[r²SCAN] Au_Ti substitutional defect in amorphous TiB₂, mean over sites (remark: not checked against measurements; a learned potential made the glass; other atoms move most in some hops; some hops don't start from their lowest state; some hops differ from the host atom's; some hops end in hardly any well; sites were chosen for an easy hop of the host's atom): vacancy-hop activation energy relative to Ti self-diffusion (migration barrier difference minus binding energy) = -1.07 eV
[RPBE on r2SCAN geometries] P_Ti substitutional defect in amorphous Ti₄₂Si₈N₅₀, mean over sites (remark: not checked against measurements; a learned potential made the glass; some hops differ from the host atom's; other atoms move most in some hops; sites were chosen for an easy hop of the host's atom): vacancy-hop activation energy relative to Ti self-diffusion (migration barrier difference minus binding energy) = -0.53 eV